* Fd-3m TiW(111) [bcc (111)] on I4/mmm NbPd3(101): r2SCAN+rVV10 (remark: the work of separation and contact potential missed their lab checks) contact potential V<sub>c</sub> 0.38 eV
* Mg2Rh5BeB2 (P4/mbm), holes: r2SCAN + SOC (remark: The undoped crystal's own electrons and holes change the coefficient by 10 μV/K or more up to 10²¹ per cm³ at 300 K, up to 10²¹ at 600 K and up to 10²¹ at 900 K, and the second set's often at heavier doping and lower temperature too. Those values hang on the overlap, and on giving electrons and holes the same relaxation time. r2SCAN can close a real gap) maximum power factor per unit relaxation time (PF/τ) at 600 K 0.72 ×10¹⁰ W/(m K² s), maximum power factor per unit relaxation time (PF/τ) at 900 K 2.6 ×10¹⁰ W/(m K² s)
* Hf(SO<sub>4</sub>)<sub>2</sub> (#62), evaluated at temperature T = 300 K: r²SCAN phononic part of the thermal conductivity for heat flow along the crystallographic a axis 1.4 W/mK, κ<sub>ph</sub> ∥ b 1.9 W/mK
* ThCr2Si2-type RbCo2Se2 (I4/mmm): r2SCAN shifted to the HSE06 gap ordinary index n<sub>o</sub> at 589 nm (E ⊥ c) 4.16, c-axis refractive index at 589 nm 2.66
* Ti<sub>2</sub>AuAl<sub>2</sub> (#127), 197Au Mössbauer spectrum: r²SCAN QS(Au) 0.00 mm/s, electric field gradient V<sub>zz</sub> at Au -0.04 ×10²¹ V/m², EFG asymmetry (Au) 0.00
* Cs2TlMnCl6 (Fm-3m): r²SCAN asymptotic Curie temperature 146 K
* CrBr<sub>2</sub>F<sub>2</sub> (#65): r2SCAN + SOC anisotropy constant K 0.55 MJ/m³, E<sub>MAE</sub> 0.34 meV per magnetic atom
* LaPdSbO<sub>6</sub> (#149), Sb vacancy (V<sub>Sb</sub>), μ<sub>i</sub> fixed by the host's decomposition phases: r2SCAN with HSE06 band edges formation energy in the +3 charge state with the Fermi level at the valence band maximum 3.02 eV
* Ba<sub>8</sub>Bi<sub>4</sub>OF<sub>2</sub> (#139), free carriers (electrons): r2SCAN + SOC (remark: The undoped crystal's own electrons and holes change the coefficient by 10 μV/K or more up to 10¹⁹ per cm³ at 300 K, up to 10²⁰ at 600 K and up to 10²⁰ at 900 K, and the second set's often at heavier doping and lower temperature too. Those values, of which some even have their sign reversed, hang on the gap, and on giving electrons and holes the same relaxation time. r2SCAN usually makes a gap too narrow. HSE06 gives these bands a gap of 0.38 eV) maximum S²σ/τ at 600 K for abs(S) ≥ 100 μV/K 3.6 ×10¹⁰ W/(m K² s)
* monolayer Bi<sub>2</sub>Se<sub>3</sub> stacked on monolayer phosphorene: HSE06 with a spin-orbit shift (remark: unreliable, as it has next to no gap) calculated bandgap of phosphorene 1.554 eV, calculated bandgap of Bi<sub>2</sub>Se<sub>3</sub> 0.792 eV
* ordered AuSb<sub>0.5</sub>As<sub>0.5</sub> (#166), 197Au Mössbauer spectrum: r²SCAN QS(Au) 0.17 mm/s, electric field gradient V<sub>zz</sub> at Au 1.63 ×10²¹ V/m², EFG asymmetry (Au) 0.09
* CaAgAu<sub>2</sub>Zn<sub>2</sub> (#164), 197Au Mössbauer spectrum: r²SCAN QS(Au) 1.95 mm/s, electric field gradient V<sub>zz</sub> at Au 18.4 ×10²¹ V/m², EFG asymmetry (Au) 0.00